r²SCAN+rVV10 predicts that a bilayer of GaSe-type GaInSe2 (Se-Ga-In-Se from the bottom) on GaSe-type GaInSe2 (Se-In-Ga-Se from the bottom) with its upper layer shifted 7/12 of the cell's long diagonal from AbbA AccA stacking (sites lettered from the bottom, anions in capitals, AbbA BaaB is at 1/3) (remark: not checked against measurements) has an energy relative to AbbA BaaB stacking of 8.74 meV per unit cell and an interlayer spacing between the facing atomic planes of 3.286 Å.
r²SCAN+rVV10 gives a bilayer of GaSe-type GaInS2 (S-Ga-In-S from the bottom) on GaSe with its upper layer shifted 1/6 of the cell's long diagonal from AbbA AccA stacking (sites lettered from the bottom, anions in capitals, strained to a common lattice, AbbA BaaB is at 1/3) (remark: not checked against measurements) an energy relative to AbbA BaaB stacking of 43.87 meV per unit cell, an interlayer spacing between the facing atomic planes of 3.603 Å and an electrostatic potential step (vacuum above minus below) of -375.0 mV.